Computed values

At the r2SCAN ΔSCF on r2SCAN+rVV10 geometries level, an F atom (bonded to 3 Mg of the surface) of reacted WF6 (split into F5OW (with O from the slab, with no bond to the surface) and F (on Mg)) on OH-terminated MgO(111) with a bridging OH density of 13.1 nm⁻² (coverage 1.09 per nm²) (remark: not checked against measurements; other products may be lower) shows a core-level F 1s binding-energy shift (relative to F bonded to W in gaseous WF6) of -5.81 eV, an initial-state part of the F 1s shift (relative to F bonded to W in gaseous WF6) of -5.49 eV and a final-state (screening) part of the F 1s shift (relative to F bonded to W in gaseous WF6) of -0.32 eV.

According to HSE06 ΔSCF on r2SCAN+rVV10 geometries, an F atom (bonded to Ti; accepting an H bond from O; one of 2 alike) of intact adsorbed TiF4 on surface-hydroxylated m-HfO₂(1̄11) (2.3 OH_t and 2.3 OH_br per nm²) (coverage 0.76 per nm²) (remark: not checked against measurements) has a core-level F 1s binding-energy shift (relative to F bonded to Ti in gaseous TiF4) of -3.06 eV.